Calculated properties

Within optB88-vdW//r²SCAN+rVV10, the reaction Ru(tmm)(CO)3 → Ru(tmm)(CO)3* (between the inhibitors; Ru(tmm)(CO)3 = tricarbonyl(trimethylenemethane)ruthenium) at a full inhibitor layer of (dimethylamino)dimethyl(octyl)silane (bound by SiMe2(nOct)(NMe2) → SiC12H28N* + ½ H2; 1.9 per nm²) on clean ruthenium (0001) surface (1.57 nm² of surface per supercell) (remark: not checked against measurements; the top may be a constrained point on the way into the layer) is found to have an energy of the transition state with respect to the separated reactants of -0.62 eV and an activation energy from the adsorbed state of 0.56 eV.
Within r²SCAN+rVV10, the reaction [C4H9S]* + AlHMe2 → Me* + [C4H9S]AlHMe (AlHMe2 = hydridodimethylaluminium) at a full inhibitor layer of butanethiol (bound by BuSH → C4H9S* + ½ H2; 6.1 per nm²) on clean copper (111) surface (1.48 nm² of surface per supercell) (remark: not checked against measurements; from a constrained structure, not a true saddle; the top may be a constrained point on the way into the layer) is found to have an energy of the transition state with respect to the separated reactants of 1.49 eV and an activation energy from the adsorbed state of 1.81 eV.
The reaction Ru(PhEt)(Et-chd) → Ru(PhEt)* + Et-chd (Ru(PhEt)(Et-chd) = (1-ethyl-1,4-cyclohexadiene)(ethylbenzene)ruthenium) on bare amorphous Al2O3 substrate (1.11 nm² of surface per supercell) was studied in rev-vdW-DF2//r²SCAN+rVV10 (remark: r2SCAN+rVV10 missed its lab check on barriers; a higher saddle may lie on the way; a lower path may exist; crowded by its periodic images; one patch of a glass that a learned potential made; the saddle may be that of another motion), where its energy of the transition state with respect to the separated reactants equals 0.28 eV.
Within HSE06-D3(BJ)//r²SCAN+rVV10, the reaction CCTBA → Co2(CO)5(C6H10)* + CO (CCTBA = dicobalt hexacarbonyl tert-butylacetylene) at a full inhibitor layer of (dimethylamino)trimethylsilane (bound by SiMe3(NMe2) + H* → SiC3H9* + C2H7N; 2.8 per nm²), less one molecule per cell, on amorphous SiO2 with 4.1 OH/nm² (1.45 nm² of surface per supercell) (remark: not checked against measurements; from a constrained structure, not a true saddle; its electronic state is in doubt; one patch of a glass that a learned potential made; the slab has a lower form) is found to have an energy of the transition state with respect to the separated reactants of 0.58 eV, an activation energy from the adsorbed state of 1.52 eV and an increase in TS energy caused by the inhibitor, relative to the uninhibited surface, each at its best site of 0.22 eV.
Within rev-vdW-DF2//r²SCAN+rVV10, the reaction O-[C3H9Si]* + HfCl4 → O-HfCl3* + [C3H9Si]Cl at a full inhibitor layer of (dimethylamino)trimethylsilane (bound by SiMe3(NMe2) + H* → SiC3H9* + C2H7N; 2.8 per nm²), less one molecule per cell, on hydroxylated wurtzite ZnO(0001), with 5.6 bridging OH per nm² (1.44 nm² cell) (remark: not checked against measurements; an unconfirmed saddle; the polar slab has an unscreened field) is found to have an energy of the transition state with respect to the separated reactants of -0.84 eV and an activation energy from the adsorbed state of 2.32 eV.
Within r²SCAN+rVV10, the reaction N-H* + Mn(iPr-amd)2 → N-Mn(iPr-amd)* + HiPr-amd (Mn(iPr-amd)2 = bis(N,N'-diisopropylacetamidinato)manganese) on NH2/NH-terminated amorphous Si3N4 (4.3 NH2/nm², 4.3 NH/nm²) (2.33 nm² of surface per supercell) (remark: this method missed its lab check on barriers; a higher saddle may lie on the way; its edge-sharing tetrahedra may be unusually reactive; one patch of a glass that a learned potential made; the slab has a lower form) is found to have an energy of the transition state with respect to the separated reactants of -1.14 eV.
Within rev-vdW-DF2//r²SCAN+rVV10, the reaction C2H3O2* + H2O → AcOH + OH* at a full inhibitor layer of acetic acid (bound by AcOH → C2H3O2* + H*; 3.2 per nm²) on pristine C54-TiSi2(001) (1.57 nm² of surface per supercell) (remark: r2SCAN+rVV10 missed its lab check on layers' densities and losses; the slab has a lower form) is found to have an energy of the transition state with respect to the separated reactants of -0.10 eV, a reaction energy to the adsorbed products, relative to the separated reactants of -0.32 eV, a net reaction energy with reactants and products at infinite separation of 1.01 eV and a reaction energy for desorption of the gaseous product of 1.33 eV.
The reaction O-H* + Hf(NMe2)4 → O-Hf(NMe2)3* + HNMe2 (Hf(NMe2)4 = tetrakis(dimethylamido)hafnium) at a full inhibitor layer of butylphosphonic acid (bound by BuPO3H2 + OH* → PC4H10O3* + H2O; 1.4 per nm²) on amorphous WO3 with 4.1 OH/nm² (model of the native oxide on W) (1.46 nm² of surface per supercell) was studied in optB88-vdW//r²SCAN+rVV10 (remark: not checked against measurements; a higher saddle may lie on the way; an unconfirmed saddle; may be too low, as electrons probably enter the slab's coarsely sampled conduction band; one patch of a glass that a learned potential made), where its energy of the transition state with respect to the separated reactants equals -1.00 eV and its increase in TS energy caused by the inhibitor, relative to the uninhibited surface, each at its best site equals 0.46 eV.
The reaction HfCl4 → HfCl3* + Cl* at a full inhibitor layer of phenol (bound by phenol → C6H5O* + ½ H2; 2.7 per nm²), less one molecule per cell, on clean tungsten (110) surface (1.48 nm² of surface per supercell) was studied in rev-vdW-DF2//r²SCAN+rVV10 (remark: not checked against measurements), where its energy of the transition state with respect to the separated reactants equals -1.58 eV, its activation energy from the adsorbed state equals 0.73 eV, its increase in TS energy caused by the inhibitor, relative to the uninhibited surface, each at its best site equals 1.04 eV and its reaction energy to the adsorbed products, relative to the separated reactants equals -1.83 eV.
The reaction MoO2Cl2 → MoOCl2* + O* at a full inhibitor layer of butanethiol (bound by BuSH → C4H9S* + H*; 4.4 per nm²) on bare NiSi(010), in the setting Pnma, whose b is the shortest axis (1.13 nm² cell) was studied in rev-vdW-DF2//r²SCAN+rVV10 (remark: not checked against measurements; from a constrained structure, not a true saddle; the slab has a lower form), where its energy of the transition state with respect to the separated reactants equals 0.34 eV and its increase in TS energy caused by the inhibitor, relative to the uninhibited surface, each at its best site equals 1.98 eV.
Within rev-vdW-DF2//r²SCAN+rVV10, the reaction Si(NCO)4 → Si(NCO)3* + NCO* at a full inhibitor layer of butanethiol (bound by BuSH → C4H9S* + ½ H2; 5.9 per nm²), less one molecule per cell, on clean molybdenum (110) surface (1.54 nm² of surface per supercell) (remark: not checked against measurements; the inhibitors move aside, over an unknown barrier; the top may be a constrained point on the way into the layer) is found to have an energy of the transition state with respect to the separated reactants of 0.93 eV and an increase in TS energy caused by the inhibitor, relative to the uninhibited surface, each at its best site of 4.67 eV.
Within optB88-vdW//r²SCAN+rVV10, the reaction [C6H5N]H* + Y(MeCp)3 → [C6H5N]Y(MeCp)2* + MeCpH (Y(MeCp)3 = tris(methylcyclopentadienyl)yttrium) at a full inhibitor layer of aniline (bound by aniline + OH* → C6H6N* + H2O; 4.2 per nm²) on amorphous HfO2 with 6.7 OH/nm² (1.19 nm² of surface per supercell) (remark: not checked against measurements; from a constrained structure, not a true saddle; one patch of a glass that a learned potential made) is found to have an energy of the transition state with respect to the separated reactants of 2.58 eV and an activation energy from the adsorbed state of 3.68 eV.
The reaction O-H* + Ru(tmm)(CO)3 → O-Ru(CO)3(tmm·H)* (Ru(tmm)(CO)3 = tricarbonyl(trimethylenemethane)ruthenium) at a full inhibitor layer of aniline (bound by aniline + OH* → C6H6N* + H2O; 3.6 per nm²), less one molecule per cell, on OH-covered wurtzite CoO(0001) (5.7 bridging OH/nm²) as a model for the native oxide on Co (1.40 nm² of surface per supercell) was studied in r²SCAN+rVV10 (remark: not checked against measurements; a higher saddle may lie on the way; an unconfirmed saddle), where its energy of the transition state with respect to the separated reactants equals 0.37 eV, its activation energy from the adsorbed state equals 1.06 eV and its increase in TS energy caused by the inhibitor, relative to the uninhibited surface, each at its best site equals 0.17 eV.
The reaction O-H* + Ru(tmm)(CO)3 → O-Ru(CO)3(tmm·H)* (Ru(tmm)(CO)3 = tricarbonyl(trimethylenemethane)ruthenium) at a full inhibitor layer of pyridine (bound by pyridine → C5H4N* + H*; 2.0 per nm²) on amorphous MoO3 with an OH density of 4.1 nm⁻², as a model of native Mo oxide (1.46 nm² of surface per supercell) was studied in HSE06-D3(BJ)//r²SCAN+rVV10 (remark: not checked against measurements; a structure isn't fully relaxed; from a constrained structure, not a true saddle; one patch of a glass that a learned potential made), where its energy of the transition state with respect to the separated reactants equals 0.35 eV, its activation energy from the adsorbed state equals 1.30 eV and its increase in TS energy caused by the inhibitor, relative to the uninhibited surface, each at its best site equals 0.36 eV.
Within rev-vdW-DF2//r²SCAN+rVV10, the reaction Ru(dmpd)2 → Ru(dmpd)* + dmpd* (Ru(dmpd)2 = bis(2,4-dimethylpentadienyl)ruthenium) on bare Pt(111) (1.07 nm² cell) (remark: r2SCAN+rVV10 missed its lab check on barriers; a higher saddle may lie on the way; an unconfirmed saddle; its electronic state is in doubt) is found to have an energy of the transition state with respect to the separated reactants of -0.67 eV.
Within rev-vdW-DF2//r²SCAN+rVV10, the reaction Ru(cymene)(chd) → Ru(cymene)* + chd* (Ru(cymene)(chd) = (1,3-cyclohexadiene)(p-cymene)ruthenium) at a full inhibitor layer of acetic acid (bound by AcOH → C2H3O2* + ½ H2; 5.6 per nm²) on bare TiN(100) (1.78 nm² cell) (remark: not checked against measurements; a surface atom is drawn up, over an unknown barrier; from a constrained structure, not a true saddle; its electronic state is in doubt; the inhibitors move aside, over an unknown barrier) is found to have an energy of the transition state with respect to the separated reactants of 6.41 eV and an activation energy from the adsorbed state of 6.91 eV.
The reaction Ru(acac)2(CO)2 → Ru(acac)2(CO)* + CO (Ru(acac)2(CO)2 = bis(acetylacetonato)dicarbonylruthenium) on hydroxylated monoclinic ZrO2(-111), with 4.5 bridging OH per nm² (1.33 nm² cell) was studied in r²SCAN+rVV10 (remark: this method missed its lab check on barriers), where its energy of the transition state with respect to the separated reactants equals 0.69 eV.